Calculated properties

Crystal; Symmetry; System; Theory; Remark; Result
hafnon (hafnium(IV) silicate); -; Sb_Si; r²SCAN; this charge state isn't settled; "r_min(Sb–O), charge state q = -3 2.01 Å; magnitude of the Sb displacement from its lattice site for defect charge -3 0.89 Å"
amorphous In-Ga-Zn oxide (In:Ga:Zn = 4:2:3); -; "O atom (bonded to 2 In and 1 Ga; to 1 In, 1 Ga and 1 Zn without the defect; 3.36 Å from the defect) at interstitial H (charge +1; as a hydroxyl; nearest metals Zn at 2.5 Å, In at 2.6 Å, Ga at 2.6 Å, In at 3.3 Å and Ga at 3.4 Å)"; r²SCAN; "not checked against measurements; a learned potential made the glass; includes a lasting rearrangement of the glass; without the cell's charged background, about 0.2 eV higher per unit of positive charge; with the core hole its sign may differ"; "initial-state contribution to the O 1s binding energy shift from the average over O atoms in the defect-free film 0.04 eV; change in the atom's initial-state O 1s binding energy on introducing the defect -0.21 eV"
aqueous cleavage of the Ga-O bond of Ga(OH)2(H2O)-OSi(OH)3 (a cluster model of a silicate of Ga) by water; -; 3 further explicit waters, in pure water, hydrolysis; B3LYP-D4/C-PCM; "this method missed its lab check; rough, as its top isn't a saddle; the metal has fewer neighbors than in many solids, so may react far more easily than its film; the metal may hold too few waters; ωB97M-V's barriers on metals are below measured ones; forms with a further bridge, which can be much lower, were left out"; rise in G at 25 °C evaluated between the same two points as the ωB97M-V barrier 39.3 kJ/mol
Si(110) bearing one H per top Si atom, following adsorption of 0.8 HF per nm²; -; reaction HF(g) → HF(surface, split or whole), 1.25 nm² cell; rev-vdW-DF2//r2SCAN+rVV10; "r2SCAN+rVV10 missed its lab check on metals; a rebuilt layer, which a real surface needn't reach"; average reaction energy from zero to this coverage -0.66 eV
clean Si(001)-2x1 surface whose first and second atomic layers are Ge; -; neutral P atom on Si's site, 2.36 nm² cell; r2SCAN+rVV10; -; "mean length of the P atom's bonds to the host (in the third atomic layer (between the dimer rows)) 2.38 Å; mean length of the P atom's bonds to the host (in the third atomic layer (under a dimer row)) 2.34 Å; mean length of the P atom's bonds to the host (in the fourth atomic layer (between the dimer rows)) 2.35 Å; mean length of the P atom's bonds to the host (in the fourth atomic layer (under a dimer row)) 2.32 Å; average P–host bond length for P in the sixth atomic layer 2.34 Å; mean length of the P atom's bonds to the host (in the ninth atomic layer) 2.34 Å"
α-quartz silicon(IV) oxide; No. 154; As_Si-B_Si associate, charge -1, spin 1/2, about C1 symmetry; PBEsol on HSE06 geometries; this charge is never the stable one; "total arsenic spin population 0.34 electrons; total boron spin population 0.00 electrons; total oxygen spin population 0.64 electrons; total silicon spin population 0.01 electrons"
amorphous Ga₂O₃; -; "O atom (neighbours Ga at 1.86 Å (which has 4 O), Ga at 1.95 Å (5 O), Ga at 2.15 Å (5 O); 2.62 Å from the defect) at an O vacancy holding one H (charge 0; as H on metal; the missing O was bonded to 3 Ga; nearest metals Ga at 1.2 Å, Ga at 1.8 Å, Ga at 2.5 Å, Ga at 3.1 Å and Ga at 3.2 Å)"; r²SCAN; "not checked against measurements; a learned potential made the glass; this form is never the stable one in HSE06"; "isotropic ¹⁷O hyperfine constant a_iso -48.1 MHz; ¹⁷O hyperfine tensor eigenvalue closest to zero -33.3 MHz; ¹⁷O hyperfine coupling Ayy (intermediate-magnitude principal value) -33.7 MHz; largest-magnitude principal component of the oxygen-17 hyperfine interaction -77.4 MHz"
a-In–Ga–Zn–O with cation ratio In:Ga:Zn = 1:1:2; -; "Zn atom (neighbours O at 1.88, 1.92 and 1.97 Å; nearest metal In at 3.00 Å; 2.42 Å from the defect) at an O vacancy (charge +1; the missing O was bonded to 1 In and 2 Zn; nearest metals Zn at 1.9 Å, In at 2.0 Å, Zn at 2.4 Å, Zn at 2.8 Å and In at 3.4 Å)"; LAK on r2SCAN geometries; "a learned potential made the glass; this form is never the stable one in HSE06"; "s-projected atomic spin population (PAW sphere) 0.003 electrons; l = 1 projected spin population in the atom's PAW augmentation sphere 0.006 electrons; d-orbital spin population in the atom's PAW sphere 0.009 electrons"
the gas-phase dissociation ZrCl2I → ZrCl2 + I; -; -; B2GP-PLYP-D3(BJ)//ωB97X-D3(BJ); not checked against measurements; bond dissociation energy at 0 K 3.90 eV
cluster of 6 Sn atoms on W(110); -; lowest form found, unreacted with the surface; RPBE; "the same calculation in r2SCAN+rVV10 missed its lab check; a larger cell may hold a lower, longer shape"; "cluster binding energy per atom vs. separated adatoms on the surface (positive = bound) 0.09 eV; reaction energy for cluster(N) → cluster(N−1) + isolated adatom, all adsorbed 0.02 eV; E_bind per atom, free-atom reference (positive = stable) 3.98 eV; reaction energy for dissociation into adsorbed fragments of 4 and 2 atoms -0.18 eV; reaction energy for dissociation into adsorbed fragments of 3 and 3 atoms -0.16 eV"
additional H2O unit in noncrystalline InGaZnO₄ (present as the molecule or as two hydroxyl species); -; at a site beside a void where it rests at charge 0 as two hydroxyls, with O bonded to Zn at 2.01 Å, Zn at 2.06 Å, In at 2.20 Å, and O bonded to Ga at 2.02 Å, In at 2.12 Å; HISS; "a learned potential made the glass; not checked against measurements, and a related check on crystals missed; one site in one model"; relative energy of the two-OH form (intact molecule taken as zero) -0.15 eV
wurtzite gallium mononitride; -; Ptᵢ; r²SCAN; -; "Bader charge of the Pt atom in charge state +4 0.80 e; Bader charge of the Pt atom in charge state +2 0.18 e; Bader charge of the Pt atom in charge state +1 -0.12 e; Bader charge of the Pt atom in charge state 0 -0.33 e"
Si2N2O; Cmc21; Al on Si's site next to a vacancy of N, charge +1, spin 1/2, about C1 symmetry, nucleus: Al with 1 O at 1.67 Å and 2 N at 1.78 Å, part of the defect, 3.67 Å from the atom with the most spin; DD-PBE0 on HSE06 geometries; "this charge is never the stable one; not fully relaxed"; "²⁷Al quadrupolar coupling constant 30.9 MHz; Voronoi spin population of the atom 0.016 electrons"
CH₃C* + O* → CH₂C* + OH* step on the (111) surface of Cu; -; -; r2SCAN+rVV10//rev-vdW-DF2; not checked against measurements; reaction energy E_rxn, non-interacting separate adsorbates -0.36 eV
tetragonal (P4mm) PbTiO₃(001) sandwiched between short-circuited Pt(001) electrodes; -; 17 cation planes thick, ending in TiO2, fcc Pt strained to fit the film, abrupt single-domain model, with Hf in place of all the outermost cations at its top interface, polarized away from the top interface; TASK on r2SCAN+rVV10 geometries; not checked against measurements; out-of-plane E-field in the film (negative if depolarizing) -0.3 MV/cm
Nb on W's site beside N on Se's site in free-standing monolayer 2H-WSe2; -; -; r2SCAN+rVV10; -; most stable charge state for EF at midgap -1 e